CoCu₂Al (010) surface (space group C2/m, #12), 6.7 Å thick film
functional: HSE06
net magnetization: 0.46 μB per atom

MnCu₂Zn₆ (010) surface (space group C2/m, #12), 7.6 Å thick film
functional: r2SCAN
remark: not the ground state
net magnetization: 0.41 μB per atom